First-principles data

* Zr3TiO8 in I-42m, Al substitutional on Zr, 4d position, fractional coordinates 0, 0.5, 0.25: r²SCAN with HSE06 band edges (remark: further charges may be stable) number of singly occupied orbitals in the +2 charge state 1, number of singly occupied orbitals in the -1 charge state 0.00
* HgRh2Se4 in Fd-3m, Hg-on-Rh antisite: r²SCAN with HSE06 band edges (remark: further charges may be stable) number of singly occupied orbitals in the +1 charge state 2, number of singly occupied orbitals in the -1 charge state 0.00